DFT results

tetragonal BaMg2As2 in I4/mmm, tetragonal was studied in r²SCAN+rVV10, where its K_0 equals 46 GPa.
monoclinic Ac2ReO6 in P2_1/c, monoclinic was studied in r2SCAN meta-GGA, where its NN Re–O separation equals 1.88 Å and its NN Ac–O separation equals 2.48 Å.
CmVS3 in Pnma was studied in r2SCAN meta-GGA, where its average electron effective mass equals 0.84 m0.
Within r2SCAN meta-GGA, hexagonal GdHS in P-6m2, hexagonal is found to have an in-plane electron effective mass m*_ab of 0.38 m0 and an electron mass parallel to the c-axis of 0.68 m0.
Within r2SCAN meta-GGA, monoclinic Na2CaHgF8 in P2/m, monoclinic is found to have a formation energy of -2.46 eV per atom.
Within r2SCAN meta-GGA, tetragonal Ca2NiAl4Si2 in I4/mmm, tetragonal is found to have a shear modulus G of 54.2 GPa, a Young's modulus (Y) of 131 GPa, a Poisson's ratio of 0.21, a density ρ of 3.00 g cm⁻³, a bulk modulus B of 75.6 GPa and a universal anisotropy index A^U of 0.05.
trigonal ZrNbHgC in P-3m1, trigonal was studied in r2SCAN meta-GGA, where its plasma frequency equals 3.85 eV, its v_F,rms equals 5.30 ×10⁵ m/s, its λ × ρ_0 equals 18.2 ×10⁻¹⁶ Ω m², its minimum unscreened plasma frequency equals 2.17 eV, its maximum plasma frequency equals 4.46 eV and its ρ_0λ along the best axis equals 13.7 ×10⁻¹⁶ Ω m².
Within r2SCAN meta-GGA, rhombohedral SrCa2Mg9 in R-3m, rhombohedral is found to have a K_0 of 32 GPa.
orthorhombic ScNi2Al4 in Pnma, orthorhombic was studied in r2SCAN meta-GGA, where its V_zz(Sc) equals 2.14 ×10²¹ V/m², its asymmetry parameter of the electric field gradient at Sc equals 0.33, its magnitude of the Sc quadrupole coupling constant equals 11.4 MHz and its highest ν_NQR(Sc) equals 2.41 MHz.
Within r2SCAN meta-GGA, hexagonal Au2InGa2 in P6_3/mmc, hexagonal is found to have an optical dielectric constant (real part, 633 nm) of -6.9 and an ε″(633 nm) of 34.
triclinic C7H7N5O2S in P-1, triclinic was studied in r²SCAN+rVV10, where its average Bader volume of C equals 10.5 Å³, its average Bader volume of H equals 5.3 Å³, its average Bader volume of O equals 17.2 Å³, its average Bader volume of N equals 14.6 Å³ and its average Bader volume of S equals 5.5 Å³.
Within r²SCAN+rVV10, monoclinic C2H12B2N2 in P2_1/c, monoclinic is found to have a n(C 2p) per atom summed over filled states of 3.1, an occupied C 2p band center relative to the valence band maximum of -3.30 eV, a n(H 1s) per atom summed over filled states of 0.8, an occupied H 1s band center relative to the valence band maximum of -3.73 eV, a n(B 2p) per atom summed over filled states of 2.3 and an occupied B 2p band center relative to the valence band maximum of -1.72 eV.